Simulation summary

- ordered In0.8Ga0.2P0.2As0.8 (space group I4mm, #107), -4.5% uniaxial strain along [100]: PET-OMat-S (machine-learned potential) volume per atom 23 Å³ per atom
- ordered Hf0.5Zr0.5O2 (space group I4_1/a, #88): DFT (PBEsol) relative total energy (P-4m2 phase taken as zero) -0.28 meV per atom
- C54 TiGe2 (space group Fddd): r2SCAN meta-GGA heat of formation -0.4 eV/atom
- Ga2AlAs3 (space group Imm2, #44): GFN1-xTB (tight binding) Voigt–Reuss–Hill shear modulus 28.53 GPa, Young's modulus (Voigt–Reuss–Hill average) 73.65 GPa
- VSnPtSe6 (space group P3m1, #156), +2% biaxial strain in the (0001) plane: rev-vdW-DF2 magnetic moment per atom 0.1 μB per atom
- ordered Ga0.75Al0.25As (space group Pmm2, #25): HSE06@PBE computed energy gap 1.6 eV [lab value: Ga0.75Al0.25As (alloy, F-43m): band gap = 1.81 eV (film, 300 K, direct, reflectivity)]
- CdAl2SnO6 (space group P-3m1, #164), +1.5% biaxial strain in the (0001) plane, other dimensions held: PBE0 computed energy gap 1.0 eV
- InBP2 (space group P3m1): PET-OMat-S (machine-learned potential) volume per atom 18 Å³ per atom